compound & space group & case & theory & remark & result \\
\hline
Mo & Im$\bar{3}$m & Ni$_{Mo}$ center, supercell with 108 lattice sites & DFT-r2SCAN & - & Bader charge of Ni -0.43 e; shortest Ni-Mo distance 2.74 Å; displacement of Ni off the lattice site 0.00 Å; coordination number of Ni 8; relaxation volume -4.0 Å³; isotropic value of the elastic dipole tensor -6.8 eV \\
monoclinic HfO$_{2}$ & - & Zr$_{Hf}$-Al$_{Hf}$ associate, charge 0, spin 1/2, about C1 symmetry, nucleus: Hf with 7 O at 2.02 to 2.29 Å, 2.29 Å from the atom with the most spin & DD-PBE0 on HSE06 geometries & a lower, rearranged state exists; the isotropic part lacks core polarization & isotropic ¹⁷⁷Hf hyperfine coupling a -14.9 MHz; axial ¹⁷⁷Hf hyperfine coupling b (A∥ = a + 2b) -0.78 MHz \\
non-crystalline In-Zn oxide of metal composition In:Zn = 1:3 & - & O atom (of a hydroxyl; neighbours In at 2.10 Å (which has 6 O), In at 2.20 Å (5 O), In at 2.32 Å (6 O); H at 0.973 Å; 0.97 Å from the defect) at interstitial H (charge +1; as a hydroxyl; nearest metals Zn at 2.3 Å, In at 2.5 Å, In at 2.5 Å, In at 2.7 Å and In at 2.8 Å) & DFT-r2SCAN & not checked against measurements; a learned potential made the glass; without the cell's charged background, about 0.2 eV higher per unit of positive charge; with the core hole its sign may differ & initial-state O 1s binding-energy shift (relative to its element's mean in the defect-free film) 1.06 eV; initial-state O 1s binding-energy shift (relative to the same atom without the defect) 1.86 eV \\
free-standing (101) slab of monoclinic (P21/c) Hf$_{0.5}$Zr$_{0.5}$O$_{2}$ with 8 cation layers & - & Hf planes alternating with Zr planes, H$_{2}$O coverage: 3 per 41 Å² cell on each face & r²SCAN+rVV10 & not checked against measurements & mean cation Bader charge in cation layer 1 (counted from the surface, mean of both faces) 2.66 e; mean cation Bader charge in cation layer 2 (counted from the surface, mean of both faces) 2.67 e; mean cation Bader charge in cation layer 3 (counted from the surface, mean of both faces) 2.66 e; mean cation Bader charge in cation layer 4 (counted from the surface, mean of both faces) 2.67 e \\
bare 4H-SiC(11-20) & - & Cl atom (in Cl3Si; bonded to Si; one of 2 alike) of reacted SiCl4 (split into Cl3Si (on C and Si) and Cl (on Si)), coverage 0.93 per nm² & PBEsol ΔSCF on r²SCAN+rVV10 geometries & not checked against measurements; other products may be lower & core-level Cl 2p3/2 binding-energy shift (relative to Cl bonded to Si in gaseous SiCl4) -1.09 eV \\
monoclinic ZrO2 & P21/c & Pt on Zr's site, charge +2, spin 1, about C1 symmetry, nucleus: O with 1 Pt at 1.95 Å and 3 Zr at 2.27 to 2.65 Å, 3.02 Å from the atom with the most spin & DD-PBE0 on HSE06 geometries & a lower, rearranged state exists & isotropic ¹⁷O hyperfine coupling a -10.6 MHz; axial ¹⁷O hyperfine coupling b (A∥ = a + 2b) -21.1 MHz; quadrupole coupling eQVzz/h of ¹⁷O 6.59 MHz; net spin on the atom (in its Voronoi cell) 0.267 electrons \\
cobalt diffusion along the (10$\bar{1}$2)[1$\bar{2}$10] symmetric tilt grain boundary in hexagonal close-packed ruthenium & - & - & RPBE & the same calculation in r2SCAN missed its lab check; may depend on the cell's width & migration barrier of the Co interstitial or interstitialcy (along [10-1-1]) 2.40 eV \\
wurtzite AlN & P63mc & B on Al's site next to Y on Al's site, charge -1, spin 1/2, about Cs symmetry, nucleus: N with 1 B at 1.52 Å, 2 Al at 1.86 Å and 1 Y at 2.17 Å, 1.52 Å from the atom with the most spin & DFT-HSE06 & - & principal ¹⁴N hyperfine value (smallest in size) 0.43 MHz; principal ¹⁴N hyperfine value (middle in size) 0.60 MHz; principal ¹⁴N hyperfine value (largest in size) 7.74 MHz; core-polarization part of the isotropic ¹⁴N hyperfine coupling -1.64 MHz \\
alpha-quartz SiO2 & P3221 & Zr on Si's site next to interstitial Cu, in its lowest form at each charge & DFT-HSE06 & not checked against measurements & change in formation energy at a hydrostatic volume change of -1.5% (charge +1, Fermi level at the valence band top) 88 meV; change in formation energy at a hydrostatic volume change of +1.5% (charge +1, Fermi level at the valence band top) -78 meV; change in formation energy at -2% biaxial strain in the (001) plane (charge +1, Fermi level at the valence band top) 249 meV; change in formation energy at +2% biaxial strain in the (001) plane (charge +1, Fermi level at the valence band top) -190 meV; change in formation energy at -1% strain under uniaxial stress along [100] in the most favourable orientation (charge +1, Fermi level at the valence band top) -4 meV; change in formation energy at +1% strain under uniaxial stress along [100] in the most favourable orientation (charge +1, Fermi level at the valence band top) -74 meV \\
rutile SnO2 & P42/mnm & Tc on Sn's site, charge +2, spin 1/2, about D2h symmetry, nucleus: Tc with 6 O at 1.89 to 1.93 Å, part of the defect and with the most spin & PBEsol on HSE06 geometries & transition-metal guests' couplings missed their lab check; the orbital term is left out, and may be large & isotropic ⁹⁹Tc hyperfine coupling a -145 MHz; axial ⁹⁹Tc hyperfine coupling b (A∥ = a + 2b) -123 MHz \\
a free-standing (110) film of 6 cation layers cut from rutile (P42/mnm) TiO2 & - & 2×1 cell, bare, doped with 2 Ga for Ti and 1 O vacancy per 38 Å² cell, dopants in the middle layers & one-shot HSE06 on r²SCAN+rVV10 orbitals and geometries & not checked against measurements & solution energy (taking up β-Ga2O3 and giving off rutile TiO2) 0.876 eV per Ga \\
Pt(111) with adsorbed PtF$_{6}$ & - & - & RPBE//rev-vdW-DF2 & the same calculation in rev-vdW-DF2 missed its lab check & adsorption energy (negative if bound) -2.19 eV; formation energy (against Pt(s), HF(g) and H2(g)) 6.38 eV \\
near-interface germanium interstitial in HfO$_{2}$/SiO$_{2}$/strained Si$_{0.75}$Ge$_{0.25}$(001) (lattice-matched in plane to Si) & - & 0.3 Å into the Si0.75Ge0.25 from interface 4, the lower (001) face of Si0.75Ge0.25 against SiO2, bonded to 3 Ge + 2 Si at charge +2, bonded to 1 Ge + 1 H + 1 Si at charge -1 & DFT-HSE06 & one site in one model; the defect moves or rebonds away from this site; this method missed its lab check & isotropic Ge-73 hyperfine coupling of the atom with the most spin (charge state -1) 0.5 MHz \\
shorted metal-ferroelectric-metal structure of Pca2_1 Hf$_{0.5}$Zr$_{0.5}$O$_{2}$(001) with Mo(110) as top and bottom electrodes & - & 8 cation planes thick, ordered alloy, bcc Mo strained to fit the film, abrupt single-domain model, polarization counted from cubic fluorite, with Mo in place of all the outermost cations and 1 O added for each outermost cation at its top interface, polarized toward the top interface & PBEsol on r²SCAN+rVV10 geometries & the same calculation in HSE06 missed its lab check & electron barrier (interface that the polarization points away from) 1.39 eV; electron barrier (interface that the polarization points toward) 2.00 eV; hole barrier (interface that the polarization points away from) 2.67 eV; hole barrier (interface that the polarization points toward) 2.05 eV \\
amorphous Ta2O5 with 4.7 OH per nm² & - & Ta atom (in C8H19N2Ta; bonded to 2 N, and to 2 O of the surface) of the adsorbed product of the step O-H* + O-Ta(NtBu)(NEt2)2* → (O)2Ta(NtBu)(NEt2)* + HNEt2 (earlier: Ta(NtBu)(NEt2)3 binds at O-H and loses NEt2 as HNEt2), coverage 0.79 per nm² & HSE06 ΔSCF on r²SCAN+rVV10 geometries & its lab check passed, but had no case like this; one small patch, and a learned potential made the glass; the surface is metastable, as it has a lower form; the product may have lower forms; less sure for a transition metal in a compound & core-level Ta 4f7/2 binding-energy shift (relative to the substrate's own line) -2.31 eV \\
θ-Al$_{2}$O$_{3}$ & C2/m & V$_{Al}$-N$_{O}$ associate, charge -2, spin 1, on the Al site with 4 O at a mean 1.77 Å and the O site with 3 Al at a mean 1.83 Å, about Cs symmetry & PBEsol on HSE06 geometries & - & net spin on all the Al atoms 0.03 electrons; net spin on all the N atoms 1.66 electrons; net spin on all the O atoms 0.31 electrons \\